Computed values

| Compound | Symmetry | Functional | Result |
|---|---|---|---|
| GaAu2Sb | R3m | r2SCAN | ρλ along the worst axis 12.2 ×10⁻¹⁶ Ω m² |
| Y2AgSe | Cmcm | r2SCAN | ρλ along the worst axis 50.3 ×10⁻¹⁶ Ω m² |
| Co2ZrPa | Amm2 | r2SCAN | ρλ along the worst axis 18.9 ×10⁻¹⁶ Ω m² |
| Ta2C | Pnma | r2SCAN | ρλ along the worst axis 40.5 ×10⁻¹⁶ Ω m² |
| BaPdInSi2 | I4mm | r2SCAN | ρλ along the worst axis 21.6 ×10⁻¹⁶ Ω m² |
| Fe5Si | C2/m | r2SCAN | ρλ along the worst axis 14.5 ×10⁻¹⁶ Ω m²; degree of spin polarization of the current 72 % |
| ZnAgPt2 | R-3m | r2SCAN | ρλ along the worst axis 11.7 ×10⁻¹⁶ Ω m² |
| NbScGe | I4/mmm | r2SCAN | ρλ along the worst axis 39.9 ×10⁻¹⁶ Ω m² |
| La8Ge5Te | I-4 | r2SCAN | ρλ along the worst axis 50.4 ×10⁻¹⁶ Ω m²; degree of spin polarization of the current 48 % |
| Zn5Ga3 | I-4m2 | r2SCAN | ρλ along the worst axis 8.45 ×10⁻¹⁶ Ω m² |
| Au2LaCa3 | Pmc2_1 | r2SCAN | ρλ along the worst axis 56.3 ×10⁻¹⁶ Ω m² |
| NbTi2Si | P4/mmm | r2SCAN | ρλ along the worst axis 12.2 ×10⁻¹⁶ Ω m² |
| Ta5Ge3B | P6_3/mcm | r2SCAN | ρλ along the worst axis 19.1 ×10⁻¹⁶ Ω m² |
| Cu2Y2GeSi | P-6m2 | r2SCAN | ρλ along the worst axis 75.9 ×10⁻¹⁶ Ω m² |
| Pd4Cu3Te | Fmmm | r2SCAN | ρλ along the worst axis 20.8 ×10⁻¹⁶ Ω m² |
| MgTiPt4Zn2 | P4/mmm | r2SCAN | ρλ along the worst axis 65.5 ×10⁻¹⁶ Ω m² |